| Compound | Symmetry | System | Functional | Remark | Result |
|---|---|---|---|---|---|
| gamma-CuBr | F-43m, #216 | under uniaxial strain of +1.6% in the [110] direction | PBEsol | - | lowest ω$_{opt}$(Γ) (< 0 if imaginary) 140.2 cm^-1 |
| Ga$_5$P$_3$As$_2$ | R3m, #160 | - | MACE-MPA-0 (machine-learned potential) | without LO-TO splitting | top zone-centre optical mode 356 cm^-1 |
| Li4Fe4As3Bi | P4mm | spins alternating (100) planes | PBEsol | - | mean atomic volume 15.3 Å^3/atom |
| Cu$_2$InAlO$_4$ | P2/m, #10 | - | PW91 | - | enthalpy of formation -1.55 eV atom⁻¹ |
| Ag$_9$InSn$_2$ | P2, #3 | - | SCAN | - | calculated VBM–CBM gap 0.00 eV |
| NbMo2ReS8 | P3m1 | - | HSE06 | doubtful: the k-mesh, or the interpolation on it, may be too coarse | net magnetic moment μ 0.12 Bohr magnetons per atom |
| SnSi7C8 | Cm | - | GFN1-xTB (tight binding) | - | calculated direct band gap 2.350 eV |
| Ba$_4$PbTi$_5$O$_{15}$ | P4/mmm, #123 | biaxial ε$_∥$ = +1.5%, (001) plane | PET-MAD-S 1.6 (machine-learned potential) | - | strain energy per atom 5.594 meV atom⁻¹; average of the two in-plane principal stresses (tension taken as positive) 4.607 GPa |
| Hf$_2$ZrC$_3$ | C2/m, #12 | - | r2SCAN | - | electronic density of states near the Fermi level (within about 0.4 eV) 0.125 states/eV per atom; relative energy E$_{rel}$ (reference: P2/m ordering) -1.382 meV atom⁻¹ |
| Mn$_2$AsCl | P4mm, #99 | - | TPSS | - | net magnetic moment μ 0.00 Bohr magnetons per atom |
| V$_2$GaO$_4$ | Fd-3m, #227 | biaxial ε$_∥$ = +2%, (110) plane | PET-MAD-S 1.6 (machine-learned potential) | - | strain energy per atom 6.886 meV atom⁻¹; average of the two in-plane principal stresses (tension taken as positive) 5.614 GPa |
| InGaSe$_2$ | P-3m1, #164 | biaxial ε$_∥$ = +2.4%, (0001) plane | r²SCAN+rVV10 | - | calculated direct band gap 0.429 eV |
| Ca$_2$TiPbO$_6$ | P4/mmm, #123 | - | PBE | doubtful: the gap is so narrow that the bands may be inverted | orientationally averaged effective hole mass (harmonic average) 0.536 m₀ |
| Ba$_4$SbNbS$_8$ | C2/m, #12 | - | vdW-DF-C09 | doubtful: it includes the strain energy of another functional's geometry | enthalpy of formation -1.82 eV atom⁻¹ |
| CrTaS$_2$Se$_2$ | P3m1, #156 | - | r²SCAN+rVV10 | - | electronic density of states near the Fermi level (within about 0.2 eV) 0.478 states/eV per atom |
| MnFe6Pt | P4/mmm | -1% uniaxial strain along [110] | PBEsol | - | lattice constant a 4.023 Å; cell parameter along the c axis 5.771 Å; density ρ 10.40 g/cm³; average nearest-neighbor distance ⟨d$_{NN}$⟩ 2.454 Å; shortest Mn–neighbor distance in the first coordination shell 2.521 Å; maximum first-shell Mn–neighbour separation r$_{max}$ 2.521 Å |